First-principles data

At the DFT-r2SCAN level, Sr₂Cu₃Ga₅ (#115) shows an elastic constant (C11) of 109 GPa, an elastic constant (C12) of 34.5 GPa, an elastic constant (C13) of 53.4 GPa, an elastic constant (C33) of 106 GPa, an elastic constant (C44) of 28.6 GPa and an elastic constant (C66) of 23.6 GPa.
According to DFT-r2SCAN, Sr₂PtGeN (#11) has an electrons per atom (filled shells, N 2p) of 4.5 and a band centre from the Fermi level (filled shells, N 2p) of -3.06 eV.
According to DFT-r2SCAN, DyMnGa (#189) has a shear modulus of 53.0 GPa, a Young's modulus of 129 GPa, a Poisson ratio of 0.21, a density of 7.81 g/cm³, a hydrostatic bulk modulus of 75.0 GPa and a universal anisotropy index of 0.41.
According to DFT-r2SCAN, 6R-CaGe2 (R-3m) has a volume of 23.4 Å³ per atom.
At the DFT-r2SCAN level, MgMnVS₄ (#44) shows a bulk modulus of 79 GPa.
According to r2SCAN+U, Ba₃SrMo₂O₉ (#164) has a mean Bader basin volume (Ba) of 23.5 Å³, a mean Bader basin volume (Sr) of 15.1 Å³, a mean Bader basin volume (Mo) of 9.4 Å³ and a mean Bader basin volume (O) of 13.9 Å³.
According to DFT-HSE06, TmAgP₂Se₆ (#163) (remark: 4f levels left out) has a computed band gap of 2.49 eV.
At the r2SCAN+rVV10 level, CrHf3Te8 (R-3m) shows an energy of formation of -0.81 eV per atom.